First-principles data

rhombohedral zinc indium aluminum oxide Zn₃InAlO₆ (space group #160) (external pressure of 7.5 GPa) was studied in DFT-PBEsol, where its computed band gap equals 0.00 eV.